Computed values

## V_O with added F near the a-ZrO2/a-Al2O3 interface, at a depth of 5.2 Å in amorphous Al2O3 from interface 1
hybrid DFT (HSE06) results
remark: one site in one model; a nearby site is lower; a lower state of another sort isn't counted; a lower structure may be missing; not checked against measurements
fluorine binding energy with respect to interstitial F 5.5 Å into amorphous Al2O3 (positive = bound), Fermi level at the valence-band maximum of amorphous ZrO2: 5.50 eV
energy to release F to an interstitial site 5.5 Å into amorphous Al2O3, Fermi level at mid-gap of amorphous ZrO2: 3.87 eV